Computed values

DD-PBE0 on HSE06 geometries gives the complex formed by arsenic on a lattice site and platinum on a lattice site in c-silicon (charge -1, spin 1, about C3v symmetry, nucleus: Pt with 3 Si at 2.31 Å and 1 As at 2.42 Å, part of the defect and with the most spin) (remark: the ground state is unsure; sensitive to the k-mesh) a ∫(ρ↑ − ρ↓) dV over the atom's Voronoi cell of 0.428 electrons.